DFT results

DFT-r2SCAN predicts that antisite N on the Al sublattice in AlN (charge +3, Cs symmetry, local vibrational mode: the highest of 2, mainly a stretch of N-N) has a proportion of the vibrational mode's kinetic energy localised on the nitrogen of the defect of 0.66, a fraction of the mode's kinetic energy on one N atom 1.34 Å from the defect N atom of 0.23, a mode KE fraction on an N neighbour at 1.39 Å from the defect N (higher value of 2 such neighbours) of 0.03, a fractional contribution to the mode kinetic energy from the lesser contributor of 2 nitrogen atoms 1.39 Å from the defect's nitrogen of 0.03 and a tilt of the defect N atom's oscillation direction away from the c-axis of 14 deg.
DFT-r2SCAN predicts that C at the N position neighboring a H interstitial in zincblende BN (charge 0, Cs symmetry, local vibrational mode: the highest of 2, mainly a stretch of C-H) has a proportion of the vibrational mode's kinetic energy localised on the hydrogen of the defect of 0.93, a proportion of the vibrational mode's kinetic energy localised on the carbon of the defect of 0.07 and an angular deviation from ⟨100⟩ of the motion of the hydrogen atom in the defect of 7 deg.
DFT-r2SCAN gives B at the Ga position neighboring Sc at the Ga position in GaN (charge 0, Cs symmetry, local vibrational mode: the 6th highest of 6, mainly a stretch of N-B, in a phonon gap) a proportion of the vibrational mode's kinetic energy localised on the boron of the defect of 0.52, a normalized kinetic energy distribution (KED) weight in the mode for a neighboring N atom 1.75 Å away from the defect's B of 0.10, a normalized kinetic energy distribution (KED) weight in the mode for a neighboring N atom 1.61 Å away from the defect's B of 0.07, a normalized kinetic energy distribution (KED) weight in the mode for a neighboring N atom 1.65 Å away from the defect's B of 0.06, a normalized kinetic energy distribution (KED) weight in the mode for a neighboring N atom 1.64 Å away from the defect's B of 0.06 and a fraction of the mode's kinetic energy on a nearby Sc atom of 0.02.
DFT-r2SCAN gives Mg at the Ga position neighboring Si at the Ga position in GaAs (charge 0, Cs symmetry, local vibrational mode: the 3rd highest of 6) a proportion of the vibrational mode's kinetic energy localised on the silicon of the defect of 0.81, a fractional contribution to the mode's kinetic energy from the larger contributor of 2 arsenic atoms 2.41 Å from the defect's silicon of 0.07, a fractional contribution to the mode's kinetic energy from the smaller contributor of 2 arsenic atoms 2.41 Å from the defect's silicon of 0.07 and an angular deviation from ⟨110⟩ of the motion of the silicon atom in the defect of 1 deg.